Calculated properties

| compound | symmetry | system | functional | formation enthalpy [eV] |
|---|---|---|---|---|
| HgS | P42/mnm | neutral V_S center, 32-atom supercell, Hg-rich conditions | GAM | 0.81 |
| GaAlS3 | R32 | neutral V_Ga center, pure-element reservoirs, 40-atom supercell | PBEsol | 4.63 |
| Ti3Ir | Immm | neutral Ti_Ir center, 36-atom supercell, Ti-rich conditions | PBEsol | 0.33 |
| Hf2Mo3Si | P63/mmc | neutral Si_Hf center, pure-element reservoirs, 36-atom supercell | r2SCAN | 1.65 |